r2SCAN predicts that the (02-21) facet of Pd16 Si7 Zr6 in R3m has a surface energy of 1.64 J/m².
r2SCAN gives the (102) facet of Co1 Cu1 S4 Zn2 in I-42m a surface energy of 0.62 J/m².
r2SCAN predicts that the (102) surface of Cd2OS in I-42d has a surface energy of 0.60 J/m².
r2SCAN+rVV10 predicts that the (10-13) surface of CaTe in P63/mmc has a surface energy of 0.70 J/m².
r2SCAN predicts that the (110) surface of Mg5PtV12O36 in C2/m has a surface energy of 0.84 J/m².
r2SCAN predicts that the (1-10) surface of LiCaAlN2 in P-1 has a surface energy of 1.48 J/m².
r2SCAN predicts that the (001) facet of Co1 Ga1 Mn2 in Imm2 has a surface energy of 1.84 J/m².
PBEsol gives the (0001) surface of CaY3CuAu3Si4 in P63/mmc a surface energy of 1.54 J/m².
r2SCAN predicts that the (102) facet of Cl1 P1 Zn2 in I-42d has a surface energy of 0.51 J/m².
r2SCAN predicts that the (001) facet of Fe1 Ge2 Ni1 O12 Sr4 in P4/mmm has a surface energy of 1.12 J/m².
r2SCAN predicts that the (411) facet of O3 Sr2 Zn1 in Immm has a surface energy of 0.99 J/m².
r2SCAN gives the (100) facet of Ag3 O12 Sc2 V3 in Ia-3d (remark: may be polar) a surface energy of 0.99 J/m².
r2SCAN gives the (103) surface of ZnBeO2 in I-42d a surface energy of 1.60 J/m².
r2SCAN predicts that the (111) facet of La3 N8 Ta3 in Pc has a surface energy of 1.39 J/m².
r2SCAN predicts that the (331) facet of Co2 Fe1 Zn1 in Fm-3m has a surface energy of 2.31 J/m².
r2SCAN+rVV10 predicts that the (01-11) facet of ordered Mg0.8Cd0.2Te in P3m1 (remark: perhaps lowered by a distortion) has a surface energy of 0.49 J/m².